Computed values

At the r2SCAN+rVV10 level, C6H11Cl2N3O10 (P-1, triclinic) shows a me* at 2° from b of 6.7 mₑ.
At the r2SCAN+rVV10 level, Rb2CuPuBr6 (C2/m, monoclinic) shows a me* along b of 13 mₑ and an electron m* (∥ c) of 13 mₑ.
At the r2SCAN+U level, BaSmFe2O5 (P4/mmm, tetragonal) shows an in-plane electron effective mass m*ab of 8.8 mₑ and an electron m* (∥ c) of 6.1 mₑ.
At the r2SCAN+rVV10 level, Cu4ZrTe4 (I-42m, tetragonal) shows an in-plane electron effective mass m*ab of 0.79 mₑ and an electron m* (∥ c) of 0.87 mₑ.
According to DFT (r2SCAN), Ca2Cu3O4Br2 (I4/mmm, tetragonal) has an in-plane electron effective mass m*ab of 0.78 mₑ and an electron m* (∥ c) of 28 mₑ.
At the r2SCAN+rVV10 level, Pb2Bi2S5 (P-3m1) shows an in-plane electron effective mass m*ab of 0.19 mₑ.
According to r2SCAN+rVV10, C9H17CoN6 (P-1, triclinic) has an effective electron mass at 8° to the a direction of 6.4 mₑ, a conduction-band effective mass at 8° from [01−1] of 22 mₑ and a conduction-band effective mass at 33° from [1−10] of 44 mₑ.
At the r2SCAN+rVV10 level, CsLu5Se8 (C2/m, monoclinic) shows a me* along b of 0.21 mₑ, an electron effective mass along a direction 21° from the reciprocal axis c* of 1.0 mₑ and a conduction-band effective mass at 2° from [10−1] of 1.6 mₑ.
At the r2SCAN+rVV10 level, Ag2In2GeSe6 (Cc, monoclinic) shows a conduction-band effective mass at 6° from [10−1] of 0.17 mₑ, a conduction-band effective mass at 7° from [101] of 0.20 mₑ and a me* along b of 0.21 mₑ.
According to r2SCAN+rVV10, Rb3PaNp3S8 (R-3m, rhombohedral) has an in-plane electron effective mass m*ab of 0.54 mₑ and an electron m* (∥ c) of 0.88 mₑ.
According to r2SCAN+rVV10, Pb(PF6)2 (P-4m2, tetragonal) has an in-plane electron effective mass m*ab of 0.97 mₑ and an electron m* (∥ c) of 13 mₑ.
According to r2SCAN+rVV10, Tl2AcPuS4 (P2/m) has a me* (2° from a*) of 2.9 mₑ, a me* along b of 3.4 mₑ and an electron effective mass at 2° from the c axis of 8.0 mₑ.
According to r2SCAN+rVV10, C12H8N4NiO2 (P21/c, monoclinic) has a me* along b of 2.8 mₑ, an electron effective mass along a direction 2° from the reciprocal axis c* of 3.4 mₑ and an effective electron mass at 2° to the a direction of 31 mₑ.
At the r2SCAN+rVV10 level, OsO4 (C2/c, monoclinic) shows a me* along b of 2.2 mₑ, an electron effective mass at 16° from the c axis of 2.3 mₑ and a me* (16° from a*) of 4.5 mₑ.
At the r2SCAN+rVV10 level, C24H16Cu4N30 (P-1, triclinic) shows a conduction-band effective mass at 8° from [10−1] of 14 mₑ.
According to r2SCAN+rVV10, Ba6As3Br2Cl (P-3m1, trigonal) has an in-plane electron effective mass m*ab of 0.47 mₑ and an electron m* (∥ c) of 0.46 mₑ.